CCSD(T)//ωB97X-D3(BJ) predicts that the loss of SiH₃ from ZnH(SiH₃) to give ZnH in the gas phase (remark: not checked against measurements) has an energy required to break the bond at T = 0 K of 2.99 eV. B2GP-PLYP-D3(BJ)//ωB97X-D3(BJ) gives the loss of NH₂ from ZnCl(NH₂) to give ZnCl in the gas phase (remark: not checked against measurements) an energy required to break the bond at T = 0 K of 3.46 eV. B2GP-PLYP-D3(BJ)//ωB97X-D3(BJ) gives the gas-phase dissociation SnCl2(OEt) → SnCl2 + OEt (remark: not checked against measurements; a structure keeps a stray imaginary mode) an energy required to break the bond at T = 0 K of 1.31 eV. B2GP-PLYP-D3(BJ)//ωB97X-D3(BJ) predicts that the removal of one iodine atom from an isolated MoCl₃I molecule to leave MoCl₃ (remark: not checked against measurements) has an energy required to break the bond at T = 0 K of 2.36 eV. r2SCAN-D4//ωB97X-D3(BJ) gives the gas-phase dissociation Ti(CF3)(OMe)3 → Ti(OMe)3 + CF3 (remark: not checked against measurements) an energy required to break the bond at T = 0 K of 2.66 eV. ωB97M-V//ωB97X-D3(BJ) predicts that the reaction Si(NH₂)(g) → Si(g) + NH₂(g) (remark: not checked against measurements) has an energy required to break the bond at T = 0 K of 4.43 eV. r2SCAN-D4//ωB97X-D3(BJ) predicts that the gas-phase dissociation TaH2Cl3 → TaHCl3 + H (remark: not checked against measurements) has an energy required to break the bond at T = 0 K of 2.60 eV. r2SCAN-D4//ωB97X-D3(BJ) gives the gas-phase dissociation Ta(NEt)Br3 → Ta(NEt)Br2 + Br (remark: not checked against measurements) an energy required to break the bond at T = 0 K of 4.31 eV. B2GP-PLYP-D3(BJ)//ωB97X-D3(BJ) gives the gas-phase dissociation P(iPr)Cl2 → P(iPr)Cl + Cl (remark: not checked against measurements) an energy required to break the bond at T = 0 K of 3.39 eV. B2GP-PLYP-D3(BJ)//ωB97X-D3(BJ) gives the removal of one fluorine atom from an isolated MoF(NH₂) molecule to leave Mo(NH₂) (remark: not checked against measurements; a structure keeps a stray imaginary mode) an energy required to break the bond at T = 0 K of 5.62 eV. PBE0-D3(BJ)//ωB97X-D3(BJ) predicts that the gas-phase dissociation HfCl4(NHMe2) → HfCl3(NHMe2) + Cl (remark: not checked against measurements) has an energy required to break the bond at T = 0 K of 5.06 eV. PBE0-D3(BJ)//ωB97X-D3(BJ) predicts that the gas-phase dissociation CHF3 → CHF2 + F (remark: not checked against measurements) has an energy required to break the bond at T = 0 K of 5.28 eV.